First-principles data

1. monoclinic Ga2O3, Mn_Ga defect, charge +1, spin 3/2, on the Ga site with 6 O at a mean 2.00 Å, about Cs symmetry, nucleus: Ga with 4 O at 1.82 to 1.89 Å, 3.31 Å from the atom with the most spin: HSE06 hybrid DFT (remark: the isotropic part lacks core polarization) principal value of A(⁶⁹Ga) closest to zero 6.08 MHz, intermediate-magnitude principal value of the ⁶⁹Ga hyperfine tensor 6.19 MHz, ⁶⁹Ga principal hyperfine coupling constant (largest in magnitude) 8.74 MHz
2. hexagonal GaN, Mg_Ga defect, charge 0, spin 1/2, about C1 symmetry, nucleus: Ga with 4 N at 1.91 to 1.96 Å, 1.91 Å from the atom with the most spin, mean of 2 alike, the higher in isotropic coupling's size of 2 such: HSE06 hybrid DFT (remark: may not be the lowest state of this charge; the cell is far too small for this state; the isotropic part lacks core polarization) principal value of A(⁶⁹Ga) closest to zero -33.7 MHz, intermediate-magnitude principal value of the ⁶⁹Ga hyperfine tensor -37.3 MHz, ⁶⁹Ga principal hyperfine coupling constant (largest in magnitude) -38.6 MHz